Simulation summary

Q: What does PBEsol ΔSCF on r2SCAN+rVV10 geometries give for a surface Ni atom (bonded to 6 Al and 4 Ni, and to Al of the adsorbate; 0.2 Å below the adsorbate-free surface's top heavy atom) beside intact adsorbed AlMe2Cl on clean NiAl(110) (coverage 1.08 per nm²) (remark: its lab check passed, but had no case like this)?
A: The Ni 2p3/2 core-electron binding energy (CEBE) from E_F on a scale anchored to one measured line is 852.93 eV and the nickel 2p3/2 core-electron binding energy shift (ΔCEBE) from the same level in the substrate is 0.06 eV.